Simulation summary

When an ordered monolayer of the thiol C10H5F17S (R-SH → RS* + ½ H2, R = 1H,1H,2H,2H-perfluorodecyl) on bare Cu(100) substrate (surface density 2.63 molecules per nm², 1 in each cell) is calculated with rev-vdW-DF2 (remark: not checked against measurements), the work function of the surface without the monolayer is 4.81 eV.